Compound, Space group, System, Method, Remark, ΔEf [eV]
ordered Ge0.375Si0.625, "P3m1, no. 156", "neutral Ge self-interstitial (Ge_i), Si-rich limit, 32-atom supercell", PBEsol, doubtful: it includes the strain energy of another functional's geometry, 2.33